Computed values

crystal; symmetry; theory; near-Fermi-level density of states (DOS, window half-width ≈ 0.2 eV) [states/eV per atom]; spin polarisation of the electronic states near the Fermi level [%]; largest local spin magnetic moment μ_spin [Bohr magnetons]
KRuO3; P21/m; TASK; 0.361; 99.92; 0.631